[hybrid DFT (HSE06)] 4H-silicon carbide (No. 186), C on the Si site adjacent to a vanadium dopant on a Si site, 4H polytype, charge 0, spin 1/2, on the quasi-cubic site of Si and the quasi-cubic site of Si, about C1 symmetry, nucleus: Si with 4 C at 1.87 to 1.89 Å, 3.06 Å from the atom with the most spin: net spin on the atom (in its Voronoi cell) = 0.010 electrons, net s spin on the atom (in its PAW sphere) = 0.004 electrons, net p spin on the atom (in its PAW sphere) = 0.005 electrons
[r2SCAN+rVV10] Si0.5Ge0.5(100) slab with one Si-bound OH and one Ge-bound H per dimer, alternating between the two sides of the row, W atom (in F5W; bonded to 5 F, and to O of the surface) of the adsorbed product of the step O-H* + WF6 → O-WF5* + HF, at a coverage of 0.82/nm² (remark: one random arrangement of the alloy; the product may have lower forms): shortest bond length W-F = 1.84 Å, longest bond length W-F = 1.89 Å, bond length W-O (to the surface) = 1.82 Å, height above the adsorbate-free surface's top heavy atom = 1.2 Å
[ωB97M-V//ωB97X-D3(BJ)] an intermediate of the gas-phase ligand exchange Pt(CH3)2(cod) + SiH2I2 → Pt(CH3)(cod)I + SiH2ICH3, singlet, whose only reacting bonds are the old Pt-C and the new Pt-I; cod: 1,5-cyclooctadiene (remark: not checked against measurements): enthalpy at 298 K relative to the separated reactants = -26.2 kJ/mol
[r2SCAN+rVV10 + transition-state theory with a kT/h prefactor] regular Si-O bond near the interface of SiO2 on the polar faces of Al0.25Ga0.75N, 1.6 Å into the amorphous SiO2 from interface 1, the metal face, (0001), of Al0.25Ga0.75N against SiO2, total charge 0, reaction: Si-O + H2O → Si-OH + H-O (remark: one path at one site in one model; may include a change elsewhere in the stack; not checked against measurements): log10 of the zero-point-corrected forward rate per second (at 125 °C) = -10.4, log10 of the zero-point-corrected forward rate per second (at 400 °C) = -0.7, log10 of the zero-point-corrected reverse rate per second (at 125 °C) = -25.8, log10 of the zero-point-corrected reverse rate per second (at 400 °C) = -9.8
[r2SCAN molecular dynamics] TiN(100), initially bare, with N swapped for 2 O at 1.4 nm⁻², recoil ejection of TiO from the surface, one trajectory at a recoil energy of 12.45 eV, collective outward-normal kick to TiO including bridging ligands, 4 Ti-N and 4 O-Ti surface bonds, Ti 2.24 Å below the highest atom, 0.71 nm² cell, 0 K: kinetic energy of the TiO along the normal (at 110.07 fs) = 0.82 eV, kinetic energy of the TiO along the normal (at 145.52 fs) = 0.53 eV, kinetic energy of the TiO along the normal (at 192.21 fs) = 0.29 eV
[rev-vdW-DF2] heterobilayer of PtSSe over ZrS2, stacked AbC BaC, with atomic planes Se, Pt, S from the bottom up in the upper layer, site order bottom to top, uppercase = anion, coherently strained layers (remark: not checked against measurements): electrostatic potential step (vacuum above minus below) = -782.2 mV, interlayer shear mode of rigid layers = 12.8 cm-1, interlayer breathing mode of rigid layers = 31.5 cm-1
[TASK] substitutional S on the C site near the SiO2/4H-SiC(11-20) interface, 2.2 Å from interface 1, 4H-SiC side (remark: one site in one model; shallow levels aren't counted): stable charge with the Fermi level at the VBM of 4H-SiC = 1 e, stable charge with the Fermi level at the CBM of 4H-SiC = 0.00 e
[PBEsol on HSE06 geometries] HfSiO4 (I41/amd), Si on Hf's site next to a vacancy of O, charge +1, spin 1/2, about Cs symmetry, nucleus: Hf with 8 O at 2.10 to 2.28 Å, 3.65 Å from the atom with the most spin (remark: this charge is never the stable one): net spin on the atom (in its Voronoi cell) = 0.013 electrons
[ωB97M-V/SMD//B3LYP-D4] neutral hydrolysis of the Si-O bond of Si(CH2OH)(OH)2-OSiH3 in water (cluster model of a low-k film or silane monolayer), in neat water with 3 additional explicit waters, associative route (remark: this method missed its lab check): electronic energy of the reactant complex relative to the separated reactants = -44.9 kJ/mol, electronic energy of the first transition state relative to the separated reactants (Si-O forms and 2 H transfers) = 16.2 kJ/mol, electronic energy of the intermediate relative to the separated reactants (adduct) = 10.1 kJ/mol, electronic energy of the second transition state relative to the separated reactants (Si-O breaks and H transfer) = 19.3 kJ/mol, electronic energy of the product complex relative to the separated reactants = -29.9 kJ/mol
[optB86b-vdW on r2SCAN geometries] trimolybdenum silicide (No. 223), vacancy-mediated Ge diffusion, at a Mo lattice site with a paired Mo vacancy, rich limits bounded by the pure elements or by spontaneously forming vacancies, no competing compounds included (remark: the same calculation in r2SCAN missed its lab check; an upper bound; diffusion in real samples may be far faster): activation energy of diffusion with equilibrium vacancies (Mo-rich) = 3.69 eV, activation energy of diffusion with equilibrium vacancies (Si-rich) = 3.29 eV
[DFT (r2SCAN)] a-In–Ga–Zn–O with cation ratio In:Ga:Zn = 5:1:3, O atom (bonded to 3 In; 3.57 Å from the defect) at an O vacancy holding one H (charge -1; as H on metal; the missing O was bonded to 3 In and 1 Zn; nearest metals In at 1.6 Å, In at 2.0 Å, Zn at 2.1 Å, In at 2.7 Å and In at 3.4 Å) (remark: such values missed their lab check; a learned potential made the glass; it may ionize in a larger cell; metals trap two of the electrons, and in HSE06 such forms are almost never as stable as charge +1): quadrupole coupling C_Q of ¹⁷O = 4.36 MHz, field-gradient asymmetry η = 0.30
[DFT (r2SCAN)] N on O's site near the interface of amorphous SiO2 on amorphous InGaZnO4, 6.5 Å into the amorphous InGaZnO4 from interface 1, at a site bonded to 1 Ga + 1 In + 1 Zn (remark: one site in one model; shallow levels aren't counted; includes a wider rearrangement of the stack; a lower state of another sort isn't counted; a more oxidized form may be more stable): stable charge with the Fermi level at the VBM of amorphous InGaZnO4 = 5 e, stable charge with the Fermi level at the CBM of amorphous InGaZnO4 = -1 e
[PBEsol ΔSCF on r2SCAN+rVV10 geometries] bare GaN(10-10), Cl atom (bonded to Al, and to Ga of the surface; one of 2 alike) of intact adsorbed AlCl3, coverage 1.01 per nm² (remark: its lab check passed, but had no case like this; at best metastable, as a reacted form is lower): core-level Cl 2p3/2 binding energy (from the vacuum level of the adsorbate-free surface, calibrated to one measured line) = 204.05 eV
[r2SCAN+rVV10] fluorinated monoclinic ZrO2(-111), with 18.0 F per nm², reaction Zr* + 4 F* + 3 H(Me2amd)(g) → Zr vacancy + ZrF(Me2amd)3(g) + 3 HF(g) (Me2amd = N,N'-dimethylacetamidinate) at a top Zr atom (originally bonded to 6 F; already out on the surface, 6.4 Å from its lattice site), in a rebuilt form of the surface, 1.33 nm² cell (remark: this method missed its lab check on which materials etch; the surface has many rebuilt forms, and lower ones may exist; the surface is metastable, as it has a lower form): overall reaction energy per atom removed = 3.94 eV
[rev-vdW-DF2] bilayer of GaSe-type Ga2SSe (S-Ga-Ga-Se from the bottom) on ZrS2 sliding from AbC AbbA to AbC BccB stacking, site order bottom to top, uppercase = anion, coherently strained layers (remark: not checked against measurements): lattice constant = 3.676 Å, change in the electrostatic potential step (vacuum above minus below) = -8.4 mV, switchable 2D polarization (half the magnitude of the change in the vertical dipole per area) = 0.037 pC/m
[optB88-vdW//rev-vdW-DF2] adsorbed C2H4 on Ir(100) (remark: the same calculation in rev-vdW-DF2 missed its lab check on binding energies): harmonic free energy of adsorption at 10 Pa (200 °C) = -0.40 eV, harmonic free energy of adsorption at 10 Pa (300 °C) = -0.15 eV, harmonic free energy of adsorption at 10 Pa (400 °C) = 0.09 eV
[DFT (r2SCAN)] amorphous In-Zn oxide (In:Zn = 1:5), O atom (bonded to 1 In and 3 Zn; to 4 Zn without the defect; 3.75 Å from the defect) at interstitial H (charge +1; as a hydroxyl; nearest metals In at 2.5 Å, Zn at 2.5 Å, Zn at 2.6 Å, Zn at 2.8 Å and Zn at 2.8 Å) (remark: not checked against measurements; a learned potential made the glass; includes a lasting rearrangement of the glass; without the cell's charged background, about 0.2 eV higher per unit of positive charge; with the core hole its sign may differ): initial-state O 1s binding-energy shift (relative to its element's mean in the defect-free film) = 0.49 eV, initial-state O 1s binding-energy shift (relative to the same atom without the defect) = 0.15 eV
[RPBE] Cl impurity at the coincidence interface of (111)-oriented Cu and (110)-oriented Mo, solute coverage 1 atom per 1.11 nm², 10:8 coincidence cell, 5.3° rotation, Mo strained 0.3% and -1.7% (remark: the same calculation in r2SCAN missed its lab check; an idealized interface, with no sites tried inside the Mo; the conductor would break within itself first): Rice-Wang change in the work of separation per solute atom (negative if embrittling) (solute on the Mo fracture surface) = -3.85 eV
[ωB97M-V//ωB97X-D3(BJ)] gas-phase dissociation GaH2(hmds)⁺ → GaH2 + hmds⁺ (rearranged), hmds: bis(trimethylsilyl)amido (remark: not checked against measurements): dissociation energy at 0 K = 1.68 eV
[ωB97M-V//r2SCAN+rVV10] MeOH adsorbed on AlN(10-10), with one OH on each top Al and one H on each top N, coverage 1.08 per nm², intact (remark: not checked against measurements; the surface is metastable, as it has a lower form): adsorption energy (negative if bound) = -0.64 eV
[PBE0-D3(BJ)//ωB97X-D3(BJ)] exit-channel complex of the gas-phase reaction Co(acac)2 + SiCl4 → Co(acac)Cl + SiCl3OC(CH3)(CHC(CH3)(O)), quartet; acac: acetylacetonate (remark: not checked against measurements): enthalpy at 298 K relative to the separated reactants = -30.5 kJ/mol
[HSE06-D3(BJ)//r2SCAN+rVV10] InF3 (01-12), ligand transfer F* + BBr3 → Br* + BFBr2, which hands Br to a top In atom (originally bonded to 6 F), surface unit cell of 1.17 nm² (remark: not checked against measurements; includes a rearrangement after desorption): desorption energy of the gaseous product = 0.07 eV
[rev-vdW-DF2] pristine Rh(111), ordered monolayer of the amine C10H6F17N (R-NH2 → RNH2*, R = 1H,1H,2H,2H-perfluorodecyl), 2.68 molecules per square nanometre, with 1 in the computational cell: number of gauche bonds in the tails = 0 per cell, mean number of bonds to the surface = 1 per molecule, bond length from the molecule's N to the surface's Rh = 2.15 Å
[ωB97X-D3(BJ)] gaseous SbCl3(NMe3)⁻, doublet, anion of: trichloro(trimethylamine)antimony: shortest Sb-Cl distance (center to ligand) = 2.430 Å, longest Sb-Cl distance (center to ligand) = 2.637 Å, Sb-N distance = 2.853 Å, smallest Cl-Sb-Cl angle = 94 degrees, largest Cl-Sb-Cl angle = 170 degrees, smallest Cl-Sb-N angle = 83 degrees